Computed values

DFT (PBE) run on trigonal lanthanum gadolinium oxide (P3m1, #156), +2% biaxial strain in the (0001) plane, other dimensions held finished: magnetic moment = 1.40 μB per atom
r2SCAN+D3(BJ)-ATM run on IrWO5 (Amm2) finished: density of states within about 0.2 eV of the Fermi level = 0.231 states/eV per atom